DFT results

HISS predicts that In_Hf near the a-HfO₂/a-In₂O₃ interface (distance to interface 1 = 2.2 Å, in a-HfO₂, O coordination number 6) (remark: one site in one model; a metastable level in HSE06; the same calculation in HSE06 missed its lab check) has a Fermi level above the amorphous In₂O₃ VBM at which charge states 0 and -1 have equal formation energy of 1.52 eV.